First-principles data

compound, symmetry, method, bulk modulus B0 [GPa], expt.
Cu2ScO4, C2/c, r2SCAN+U, 185, -
tetragonal Li3Ba4ZrSi4, P-42m, r2SCAN+rVV10, 34, -
trigonal TaV13S26, P-3, DFT-r2SCAN, 48, -
orthorhombic BeGa4P4Se, Pmn21, DFT-r2SCAN, 85, -
HfTa2B2C2, P-6m2, DFT-r2SCAN, 300, -
Hf2TiW3, P63/mmc, DFT-r2SCAN, 197, -
orthorhombic Y2ScTiGe2, Cmcm, DFT-r2SCAN, 82, -
orthorhombic Ti2BC, Pmma, DFT-r2SCAN, 224, -
Hf2TiSi2, P4/mbm, DFT-r2SCAN, 151, -
orthorhombic Ba3GeO, Pnma, DFT-PBEsol, 41, -
K2AgBi, Cmcm, r2SCAN+rVV10, 19, -
trigonal Li2Sc6Sb3Se6, P-31m, DFT-PBEsol, 47, -
rhombohedral Ga3Al2O6(AsO4), R-3, r2SCAN+rVV10, 147, -
cubic Li7AsO2, Fd-3m, DFT-r2SCAN, 59, -
monoclinic BaCaPd3PtTl2In2, Pm, DFT-PBEsol, 73, -
trigonal Li12Mg3Zr6N14, P-3, DFT-r2SCAN, 138, -
tetragonal LiZr7Zn8, P4/mmm, DFT-r2SCAN, 101, -
rhombohedral CaAlC, R-3m, r2SCAN+rVV10, 79, -
orthorhombic ordered HfGe0.5Si1.5, Pmmn, DFT-r2SCAN, 132, -
cubic Sc3Ga5O12, Ia-3d, DFT-r2SCAN, 182, -
Bi2Ge3Se6, R3m, r2SCAN+D4, 29, -
MgHfN2, I41/amd, DFT-r2SCAN, 206, -
monoclinic La4Mn3O12, C2/m, DFT-r2SCAN, 149, -
HfTi2N2, Immm, DFT-r2SCAN, 213, -
tetragonal DyCu4Al8, I4/mmm, DFT-r2SCAN, 115, -
trigonal In2MoO6, P321, DFT-r2SCAN, 163, -
orthorhombic PbO, Ibam, r2SCAN+rVV10, 28, PbO (phase not stated): bulk modulus = 23.1 GPa
orthorhombic CaPd4Al, Cmmm, DFT-r2SCAN, 122, -
hexagonal TaW6N8, P63/mmc, DFT-r2SCAN, 353, -
rhombohedral Zr2MoAl3, R-3m, DFT-r2SCAN, 138, -
rhombohedral NiCoCrNbO6, R-3, r2SCAN+rVV10, 201, -
tetragonal Zr2CuBi3, P-4m2, r2SCAN+rVV10, 88, -